DFT results

| Formula | System | Method | Remark | Relative energy of the identically strained bulk counterpart (unstrained monoclinic P21/c bulk taken as zero) [meV per cation] |
|---|---|---|---|---|
| vacuum-separated ZrO$_2$ (100) slab containing 6 cation planes and constructed from the nonpolar orthorhombic structure (space group Pbcn) | indexed using lattice parameters 5.0, 5.6 and 5.2 Å, applied biaxial strain of +3%, nothing adsorbed | PBEsol on r²SCAN+rVV10 geometries | not checked against measurements | 175.7 |
| free-standing (110) slab of tetragonal (P42/nmc) HfO$_2$ with 6 cation layers | indices based on a 3.6 × 3.6 × 5.2 Å unit cell, +3% in-plane biaxial strain, no adsorbates, symmetry imposed | one-shot HSE06 on r²SCAN+rVV10 orbitals and geometries | not checked against measurements | 224.0 |
| a free-standing (100) film of 6 cation layers cut from antipolar orthorhombic (Pbca) Hf0.5Zr0.5O2 | indexed on a 10.0 × 5.2 × 5.1 Å cell, Hf and Zr in alternate planes, at -3% biaxial strain, bare | PBEsol on r²SCAN+rVV10 geometries | not checked against measurements | 114.0 |